Computed values

compound & space group & functional & remark & result \\
\hline
KGe$_3$As$_3$ & Pnma, No. 62 & DFT-r2SCAN & - & lattice thermal conductivity along a at 300 K by the Boltzmann equation in r2SCAN 0.88 W/(m K); lattice thermal conductivity along b at 300 K by the Boltzmann equation in r2SCAN 5.09 W/(m K); lattice thermal conductivity along c at 300 K by the Boltzmann equation in r2SCAN 0.49 W/(m K); free path beyond which half of the heat is carried at 300 K by the Boltzmann equation in r2SCAN 23.3 nm; mean lattice thermal conductivity with one isotope of each element at 300 K by the Boltzmann equation in r2SCAN 2.23 W/(m K); share of the heat-carrying phonons' scattering that is by four-phonon collisions at 300 K by the Boltzmann equation in r2SCAN 10.8 % \\
GdV$_2$O$_4$ & I4$_1$/amd, No. 141 & DFT-r2SCAN & without scattering by electrons or spins & lattice thermal conductivity along a at 300 K by the Boltzmann equation in r2SCAN 7.55 W/(m K); lattice thermal conductivity along b at 300 K by the Boltzmann equation in r2SCAN 7.55 W/(m K); lattice thermal conductivity along c at 300 K by the Boltzmann equation in r2SCAN 5.99 W/(m K); mean lattice thermal conductivity with one isotope of each element at 300 K by the Boltzmann equation in r2SCAN 7.07 W/(m K); lattice thermal conductivity in its best direction at 300 K by the Boltzmann equation in r2SCAN 7.55 W/(m K) \\